- NiCu2Y6Mg3 in Cmmm, orthorhombic: GGA-PBEsol bulk modulus 52 GPa